Calculated properties

Q: What does DFT (LDA) give for the (111) surface of Sc6Sn2N (Fm-3m) (10.3 Å film) (remark: doubtful: it includes the strain energy of another functional's geometry)?
A: The surface energy γ is 1.34 J/m^2.

Task: estimate the r2SCAN+rVV10 result for W₄NiIr₅Co₆ (P1) (pair in the close arrangement) (remark: doubtful: it includes the strain energy of another functional's geometry).
Answer: pair association energy (negative favors association) 0.156 eV

Task: estimate the DFT-r2SCAN result for a neutral N vacancy defect in Y₂SnN (R-3m) (28 atoms/cell).
Answer: density of states within about 0.4 eV of the Fermi energy 0.403 states/eV per atom

Q: What does DFT-PBEsol give for Pd incorporated on the Ni sublattice (next to 4 Fe, 4 Ni and 4 Pt) in Fe₃CoPtNi₃ (P4mm) (1 out of 12)?
A: The unit cell dimension a is 3.570 angstrom, the c is 7.246 angstrom, the mean distance between the dopant and its 12 nearest neighbours is 2.601 angstrom and the relative change in mean atomic volume is 1.391 %.